Simulation summary

Calculations on the band of the scissor of NH2 bonded to Hf (mixed with the scissor of NH2 bonded to Hf and Si; scissor of NH2 bonded to Si; 2 modes per cell) at the reacting site before the step N-HfCl(NH2)2* + NH3 → N-Hf(NH2)3* + HCl (earlier: HfCl4 binds at N-H and loses Cl as HCl, then NH3 replaces the grafted group's Cl with NH2, releasing HCl (twice)) on β-phase Si3N4 (0001) surface with areal densities of 6.0 NH2/nm² and 6.0 NH/nm² (supercell cross-section 1.5 nm²) with r2SCAN+rVV10 (remark: such values missed their lab check in r2SCAN+rVV10) yield a harmonic wavenumber of the band's lowest mode of 1539 cm-1, a harmonic wavenumber of the band's highest mode of 1549 cm-1, a harmonic wavenumber (as seen by a field normal to the surface) of 1549 cm-1 and a harmonic wavenumber (as seen by a field parallel to the surface) of 1540 cm-1. With r2SCAN+rVV10, we obtain for the band of the antisymmetric deformation of CH3 bonded to N (mixed with the umbrella of CH3 bonded to N; 12 modes per cell) at the reacting site after the step Ge-H* + Hf(NMe2)4 → Ge-Hf(NMe2)3* + HNMe2 on hydrogen-terminated germanium (111) with one hydrogen atom on every surface atom (supercell cross-section 1.2 nm²) (remark: the product may have lower forms) a harmonic wavenumber of the band's lowest mode of 1438 cm-1 and a harmonic wavenumber of the band's highest mode of 1510 cm-1. With r2SCAN+rVV10, we obtain for the band of the bend of GeH bonded to three Si (2 modes per cell) at the reacting site before the step Cl* + H* → HCl(g) (at an adatom and the nearest rest atom (Si-Cl and Ge-H)) on otherwise clean Si(111)-2×2 with adatoms (1.5 nm² cell) a harmonic wavenumber of the band's lowest mode of 575 cm-1 and a harmonic wavenumber of the band's highest mode of 584 cm-1. Calculations on the band of the Si-O stretch of OH bonded to Si (mixed with the motion of the slab's own bonds; bend of OH bonded to Si; the higher in wavenumber of 2 such; 6 modes per cell) at the reacting site after the step O-SiMe3* + BCl3 → O-BCl2* + SiMe3Cl (earlier: SiMe3(NMe2) binds at O-H and loses NMe2 as HNMe2) on α-cristobalite SiO2(101) surface with 4.9 single silanol groups per nm² (supercell cross-section 1.6 nm²) with r2SCAN+rVV10 (remark: such values missed their lab check in r2SCAN+rVV10; the product may have lower forms) yield a harmonic wavenumber of the band's lowest mode of 941 cm-1 and a harmonic wavenumber of the band's highest mode of 987 cm-1.